DFT results

- a free-standing (001) film of 4 cation layers cut from monoclinic (P21/c) HfO2, in-plane lattice relaxed, with areas as cut, bare: one-shot HSE06 on r²SCAN+rVV10 orbitals and geometries (remark: not checked against measurements; the film left that phase as it relaxed, and what it became depends on the search; the k-mesh can miss a band edge) ionisation energy I (mean of top and bottom faces) 9.31 eV, average electron affinity (EA) of the top and bottom surfaces 2.82 eV, calculated band gap (counting any surface states) 6.49 eV